GGA-PBEsol gives Fe substituting for Zn (site 4 of 4) in MgZn2O3 (P3m1) (8.33% Fe) a lattice constant a of 3.256 Å, a lattice constant c of 15.55 Å, a mean distance from the doped site to its 4 nearest neighbours of 1.965 Å and a change in volume per atom of 0.275 %.